Simulation summary

Al₂CeO₆Yb in Imm2 by r2SCAN+U → mean Bader effective charge QB of Ce 2.25 e, mean Bader effective charge QB of Yb 2.02 e, mean Bader effective charge QB of Al 2.60 e, mean Bader effective charge QB of O -1.58 e